compound, system, method, shortest bond from adsorbate O to surface Cu [Å], largest change in C-O bond length on adsorption [Å], largest change in C-C bond length on adsorption [Å]
4-methylamino-3-penten-2-one adsorbed on bare Cu(111), "molecular adsorption, coverage 1.14 nm⁻²", r2SCAN+rVV10, 2.13, 0.025, -0.012